Calculated properties

| compound | case | theory | remark | result |
|---|---|---|---|---|
| aqueous cleavage of the Ge-Ge bond of Ge(OH)-Ge at a corner of a ten-atom cage cut from germanium and capped with H, as on a (111) face (a cluster model of germanium) by HF | with 3 extra explicit water molecules and 1 M etchant, via a direct route with no adduct, other than the lowest route identified | ωB97M-V/SMD//B3LYP-D4 | this method missed its lab check; rough, as a constrained structure stands in for a saddle; ωB97M-V's barriers for Ge and SiGe are far above those from measured etch rates | Gibbs free energy barrier at 25 °C (largest rise from the reactants or any preceding minimum) 134.5 kJ mol⁻¹ |
| a-InGaZnO (In:Ga:Zn = 1:4:1) | In atom (bonded to 6 O at 2.08 to 2.39 Å), defect-free, melt-quenched sample 8 | HSE06 on r2SCAN geometries | such values missed their lab check, which had only other elements; a learned potential made the glass; the sign means little, as η is near 1 | ¹¹⁵In NMR quadrupolar coupling parameter C_Q -191 MHz |